Computed values

compound; space group; case; functional; remark; result; experiment
IrPtNi3Al5; #99; (110) slab, 4.1 Å thick layer; r2SCAN; -; calculated band gap 0.00 eV; -
ZrSnS4; -; neutral sulfur-on-tin antisite (S(Sn)) in a sheet, 36-atom cell, chemical potentials of the pure elements; r2SCAN+D3(BJ)-ATM; -; defect formation energy 3.15 eV; -
Ga7P3As3Sb; #44; iron on the gallium site (Fe(Ga)) (site 7 of 7), substitution level 1/14; HISS; -; "calculated gap between filled and empty levels 0.646 eV; net spin moment of the cell 5 μB; largest spin moment on one atom 3.879 μB"; -
Zr5Se4; #87; (110) slab, 7.3 Å thick layer; r2SCAN; -; "mean distance to the nearest neighbour 2.750 Å; distance between the film's outermost nuclei 4.832 Å; shortest distance between two atoms 2.732 Å"; -
Zr2AgSe4; #141; tungsten on the zirconium site (W(Zr)), substitution level 1/8; PBEsol; doubtful: the average over energy may be far from the value at the Fermi level itself, and can even change the other way; density of states within about 0.4 eV of the Fermi level 0.240 states/eV per atom; -
Fe5Ge; P-3m1; -; PBEsol; -; volume 11.1 Å³ per atom; -
Rb2GeCl4Br2; #139; selenium on the chlorine site (Se(Cl)), substitution level 1/16; LDA; -; substitution energy 2.71 eV; -
Au6Zn8Sn; #148; nickel on the zinc site (Ni(Zn)) (6-fold site), substitution level 1/16; BEEF-vdW; -; density of states within about 0.4 eV of the Fermi level 0.318 states/eV per atom; -
anatase TiO2; -; palladium on the titanium site (Pd(Ti)), 5.56% Pd substitution; r2SCAN; -; "calculated widest gap near the Fermi level 1.986 eV; calculated gap between filled and empty levels 1.986 eV"; undoped TiO2 (anatase, I41/amd): band gap 3.2 eV
Pb2HfZrO6; #148; -; PBEsol; -; volume 13.8 Å³ per atom; -
Pd2Ag2Al; I4/mmm; -; r2SCAN; -; "lattice constant a 2.910 Å; lattice constant c 18.32 Å; density 9.755 g/cm³; mean distance to the nearest neighbour 2.695 Å; shortest distance between two atoms 2.571 Å"; -
Hf5SSe8Te; #8; -; PET-MAD-S 1.6+D3(BJ) (machine-learned potential); -; energy of formation -1.53 eV per atom; -
LuScB2O6; #148; -; r2SCAN; -; volume 10.6 Å³ per atom; -
Ta3W3Mo2; #38; niobium on the tantalum site (Nb(Ta)) (next to 2 Mo, 2 Ta and 4 W), substitution level 1/12; PBEsol; -; substitution energy 0.05 eV; -
Cs2RbNa15As6; #157; -; r2SCAN; -; volume 29.9 Å³ per atom; -
Li3PSSe3; #8; -; r2SCAN; -; calculated band gap 2.47 eV; -
Sn4SSe7; #8; -; HSE03; doubtful; hole mass (harmonic mean over directions) 0.433 m_e; -
Co8NiB2Si4; #121; neutral cobalt-on-boron antisite (Co(B)), supercell size: 30 atoms; MS0; -; "density of states within about 0.4 eV of the Fermi level 0.327 states/eV per atom; spin polarisation near the Fermi level 14.40 %; net spin moment of the cell 16.16 μB; largest spin moment on one atom 1.698 μB"; -
SrCa2Zn2; #127; magnesium on the zinc site (Mg(Zn)), substitution level 1/12; BEEF-vdW; -; density of states within about 0.4 eV of the Fermi level 0.835 states/eV per atom; -
Ta4WRu3; #139; neutral ruthenium monovacancy (V(Ru)) (14-fold site), 32-atom cell, chemical potentials of the pure elements; SevenNet-l3i5 (machine-learned potential); -; defect formation energy 1.77 eV; -
MnAl; #141; -; PBEsol; -; energy of formation -0.17 eV per atom; MnAl (phase not stated): formation enthalpy -43.4 kJ/mol
CaMg5Se6; #157; -; MS1; -; hole mass (harmonic mean over directions) 0.745 m_e; -
TiRuFeGe; #216; (110) slab, 8.3 Å thick layer; r2SCAN; doubtful: the cells may be in different spin or electronic states, so their differences needn't come from the stated change; surface energy 2.46 J/m²; -
VSi2O6; C2/c; (001) surface, 7.5 Å film; HSE12s; -; net moment 0.11 μB per atom; -
La4InGa3; #166; (11-20) slab, 8.0 Å thick layer; PBEsol; doubtful: the cell's symmetry or starting geometry may have kept it from a lower structure; density of states within about 0.2 eV of the Fermi level 1.174 states/eV per atom; -
B2 RuAl; #221; molybdenum on the ruthenium site (Mo(Ru)), substitution level 1/16; r2SCAN+rVV10; -; density of states within about 0.4 eV of the Fermi level 0.600 states/eV per atom; -
TiMnTe8; P422; -; LDA; -; volume 27.9 Å³ per atom; -
CuGa5O8; #216; -; MGGAC; -; "density of states within about 0.4 eV of the Fermi level 0.461 states/eV per atom; spin polarisation near the Fermi level -15.43 %; largest spin moment on one atom 0.076 μB"; -
Hf2O; #58; -; WC; -; density of states within about 0.2 eV of the Fermi level 0.313 states/eV per atom; -
K3Nb2BiO9; #164; neutral potassium monovacancy (V(K)) (site 2 of 2), supercell size: 30 atoms; PBEsol; -; "calculated widest gap near the Fermi level 1.136 eV; calculated gap between filled and empty levels 0.000 eV"; -
BiAs3Te3; Cm; -; PBEsol; -; volume 27.1 Å³ per atom; -
TiNb3C2P2; #156; -; optB88-vdW; -; density of states within about 0.4 eV of the Fermi level 0.291 states/eV per atom; -